Calculated properties

pristine Pt(111), reaction [C4H9O3P]H* + Hf(NMe2)4 → [C4H9O3P]Hf(NMe2)3* + HNMe2 (Hf(NMe2)4 = tetrakis(dimethylamido)hafnium) at a full inhibitor layer of butylphosphonic acid (bound by BuPO3H2 → PC4H10O3* + ½ H2; 4.8 per nm²), 1.67 nm² cell by rev-vdW-DF2//r2SCAN+rVV10 (remark: not checked against measurements; a chelated product may be lower) → adsorbed-product state energy with respect to the isolated reactants -2.49 eV, energy of the separated products relative to the separated reactants -1.84 eV
β-Si3N4(0001) with 6.0 OH and 6.0 NH per nm², carrying the product of O-H* + MoCp2H2 → O-MoH(C5H5)2* + H2, reaction MoH(C5H5)2* + H2 → MoH2(C5H5)2* + H* (with that H on an atom that held the fragment, and then MoC10H12 leaves to the gas), 1.50 nm² cell by r2SCAN+rVV10 (remark: the slab has a lower form) → H–O separation at the saddle point for the bond that forms 1.84 Å, Mo–H separation at the saddle point for the bond that forms 2.29 Å, H-H distance at the transition state, for a bond that the reaction breaks 0.78 Å, lower bound on ν_imag of the transition state 475 1/cm, ZPE correction to the transition-state energy, relative to the separated reactants 0.10 eV
pristine Cu(111), reaction AlEt3 → C6H14Al* + H* (by C-H scission; AlEt3 = triethylaluminium) at a full inhibitor layer of butanethiol (bound by BuSH → C4H9S* + ½ H2; 6.1 per nm²), 1.48 nm² cell, gas at 10 Pa by transition-state theory on r2SCAN+rVV10 (remark: not checked against measurements; a surface atom is drawn up, over an unknown barrier; from a constrained structure, not a true saddle; the final products' energy is unknown; with estimated vibrations) → log10 of the net turnover frequency in s⁻¹ at 150 °C, neglecting competing reactions -30.9, log10 of the net turnover frequency in s⁻¹ at 250 °C, neglecting competing reactions -25.2, log10 of the net turnover frequency in s⁻¹ at 350 °C, neglecting competing reactions -21.2
OH-terminated monoclinic HfO₂(1̄11) (2.3 terminal and 2.3 bridging OH nm⁻²), reaction Ru(dmbd)(CO)3 → Ru(dmbd)(CO)2* + CO (Ru(dmbd)(CO)3 = tricarbonyl(2,3-dimethylbutadiene)ruthenium), 1.31 nm² cell, gas at 10 Pa by transition-state theory on HSE06-D3(BJ)//r2SCAN+rVV10 (remark: r2SCAN+rVV10 missed its lab check on sticking probabilities; with estimated vibrations) → activation energy for reaction out of the adsorbed state from the Arrhenius equation at 250 °C 1.49 eV, log10 of the rate constant from the adsorbed state in s⁻¹ at 250 °C -0.8, base-10 logarithm of the reverse rate coefficient in s⁻¹ at 250 °C 4.2, log10 of the reaction probability per surface collision at 250 °C -9.9
pristine Ru(0001), reaction [C2H3O2]* + Ru(acac)2(CO)2 → [C2H3O2]Ru(acac)2(CO)* + CO (Ru(acac)2(CO)2 = bis(acetylacetonato)dicarbonylruthenium) at a full inhibitor layer of acetic acid (bound by AcOH → C2H3O2* + ½ H2; 7.6 per nm²), 1.57 nm² cell by r2SCAN+rVV10 (remark: not checked against measurements) → adsorbed-product state energy with respect to the isolated reactants 1.16 eV, energy of the separated products relative to the separated reactants 1.42 eV
pristine Mo(110), H2O adsorbed on a full inhibitor layer of pyridine (bound by pyridine → C5H4N* + ½ H2; 4.6 per nm²), 1.54 nm² cell by rev-vdW-DF2//r2SCAN+rVV10 (remark: r2SCAN+rVV10 missed its lab check on layers' densities and losses) → molecular adsorption energy (negative if bound) -0.26 eV
hydroxylated monoclinic ZrO2(-111), with 4.5 bridging OH per nm², (2,4-dimethylpentadienyl)(ethylcyclopentadienyl)ruthenium adsorbed, 1.33 nm² cell by transition-state theory on optB88-vdW//r2SCAN+rVV10 (remark: not checked against measurements) → E_a(molecular desorption, 250 °C) in the Arrhenius rate law 1.01 eV, 150 °C rate constant for desorption as the intact molecule, as log10(k/s⁻¹) 6.1, 250 °C rate constant for desorption as the intact molecule, as log10(k/s⁻¹) 8.4, 350 °C rate constant for desorption as the intact molecule, as log10(k/s⁻¹) 10.0, 450 °C rate constant for desorption as the intact molecule, as log10(k/s⁻¹) 11.1
H-passivated 4H-SiC(0001) with one H atom per top-layer Si, reaction Si-H* + RuO4 → Si-(RuO4·H)*, 0.98 nm² cell, gas at 10 Pa by transition-state theory on r2SCAN+rVV10 (remark: this method missed its lab check on sticking probabilities; on the hexagonally stacked one of this polytype's two terraces; with estimated vibrations) → activation energy for reaction out of the adsorbed state from the Arrhenius equation at 250 °C 0.44 eV, log₁₀ of the Arrhenius prefactor for the surface reaction starting from the adsorbed state, in s⁻¹, at 250 °C 12.0, log10 of the rate constant from the adsorbed state in s⁻¹ at 250 °C 7.8, base-10 logarithm of the reverse rate coefficient in s⁻¹ at 250 °C -16.1, log10 of the reaction probability per surface collision at 250 °C -5.4
a-Ta₂O₅ (4.7 OH/nm²) bearing O-Ru(EtCp)* formed by O-H* + Ru(EtCp)(NC4H4) → O-Ru(EtCp)* + C4H4NH, reaction Ru(EtCp)* + H2 → RuH* + EtCpH, 1.27 nm² cell, gas at 10 Pa by transition-state theory on optB88-vdW//r2SCAN+rVV10 (remark: not checked against measurements; one patch of a glass that a learned potential made; the slab has a lower form) → −k_B d ln k_des/d(1/T) of the gaseous product at 250 °C 2.07 eV, log10 of the desorption rate constant of the gaseous product in s⁻¹ at 250 °C -1.1
Si0.5Ge0.5(100), with OH on each dimer's Si and H on its Ge, on alternate sides of the row, full inhibitor layer of (dimethylamino)trimethylsilane (bound by SiMe3(NMe2) + H* → SiC3H9* + C2H7N), 1.22 nm² cell, 3.3 molecules per nm² by optB88-vdW//r2SCAN+rVV10 (remark: r2SCAN+rVV10 missed its lab check on layers' densities and losses) → mean per-molecule reaction energy (ΔE) -1.06 eV
bare Ru(0001) versus bare amorphous HfO2, initial uptake of bis(ethylcyclopentadienyl)ruthenium with no inhibitor, precursor at 10 Pa by transition-state theory on optB88-vdW//r2SCAN+rVV10 (no better than guessing on published processes) (remark: r2SCAN+rVV10 missed its lab check on sticking probabilities; first steps on ideal surfaces, not a film's selectivity; one patch of a glass that a learned potential made; this approach missed its lab check on selectivity; uptake on Ru(0001) may be too high; uptake on bare HfO2 may be too low) → log10 uptake-rate selectivity of Ru(0001) over bare HfO₂ at 350 °C 12.0
methylated amorphous SiO2 (a model of SiOCH), with 2.8 Si-CH3 and 1.4 OH per nm², bis(acetylacetonato)dicarbonylruthenium adsorbed on a full inhibitor layer of acetic acid (bound by AcOH + OH* → C2H3O2* + H2O; 0.7 per nm²), 1.45 nm² cell, gas at 10 Pa by transition-state theory on optB88-vdW//r2SCAN+rVV10 (remark: not checked against measurements; crowded by its periodic images; one patch of a glass that a learned potential made; the slab may have a lower form; with estimated vibrations) → log10 of the fractional coverage of physisorbed or chemisorbed intact molecules in equilibrium with the gas at 250 °C, not counting reactions -3.3
amorphous MoO3 with 4.1 OH per nm² (a model of molybdenum's native oxide) versus amorphous SiO2 with 4.1 OH per nm², initial uptake of (1,3-cyclohexadiene)(p-cymene)ruthenium with no inhibitor, precursor at 10 Pa by transition-state theory on optB88-vdW//r2SCAN+rVV10 (no better than guessing on published processes) (remark: r2SCAN+rVV10 missed its lab check on sticking probabilities; first steps on ideal surfaces, not a film's selectivity; one patch of a glass that a learned potential made; the limits are for a further step that takes 1 s or no time; the slab has a lower form; this approach missed its lab check on selectivity; uptake on SiO2 may be too low; uptake on oxidised Mo is rough) → lower bound of log10 of the oxidized-Mo-to-SiO₂ uptake-rate ratio at 150 °C 0.0, lower bound of log10 of the oxidized-Mo-to-SiO₂ uptake-rate ratio at 250 °C -1.8, lower bound of log10 of the oxidized-Mo-to-SiO₂ uptake-rate ratio at 350 °C -2.1, upper limit of log10 of the uptake rate on oxidized Mo over that on SiO₂ at 150 °C 4.1, upper limit of log10 of the uptake rate on oxidized Mo over that on SiO₂ at 250 °C 7.2, upper limit of log10 of the uptake rate on oxidized Mo over that on SiO₂ at 350 °C 8.7
uncovered cubic TaN(100) in a distorted form, pentakis(dimethylamido)tantalum adsorbed on a full inhibitor layer of acetic acid (bound by AcOH → C2H3O2* + ½ H2; 5.2 per nm²), less one molecule per cell,, 1.54 nm² cell by transition-state theory on r2SCAN+rVV10 (remark: not checked against measurements; the ideal slab's distortion is peculiar to this cell; with estimated vibrations) → E_a(molecular desorption, 250 °C) in the Arrhenius rate law 1.10 eV, log10 of the frequency factor for molecular desorption in s⁻¹ at 250 °C 19.6, 150 °C rate constant for desorption as the intact molecule, as log10(k/s⁻¹) 6.6, 250 °C rate constant for desorption as the intact molecule, as log10(k/s⁻¹) 9.1, 350 °C rate constant for desorption as the intact molecule, as log10(k/s⁻¹) 10.8
Si(100)-(2×1), with one H on each dimer atom, bis(acetylacetonato)dioxomolybdenum adsorbed, 2.36 nm² cell by transition-state theory on optB88-vdW//r2SCAN+rVV10 (remark: not checked against measurements) → E_a(molecular desorption, 250 °C) in the Arrhenius rate law 0.91 eV, 150 °C rate constant for desorption as the intact molecule, as log10(k/s⁻¹) 7.0, 250 °C rate constant for desorption as the intact molecule, as log10(k/s⁻¹) 9.1, 350 °C rate constant for desorption as the intact molecule, as log10(k/s⁻¹) 10.5, 450 °C rate constant for desorption as the intact molecule, as log10(k/s⁻¹) 11.5
amorphous TiO2 with 4.1 OH per nm², carrying the product of O-H* + Ru(acac)3 → O-Ru(acac)2* + Hacac, H2 adsorbed, 1.46 nm² cell, gas at 10 Pa by transition-state theory on rev-vdW-DF2//r2SCAN+rVV10 (remark: not checked against measurements; one patch of a glass that a learned potential made; the precursor's own reaction is doubtful) → log10 of the fractional coverage of physisorbed or chemisorbed intact molecules in equilibrium with the gas at 250 °C, not counting reactions -8.8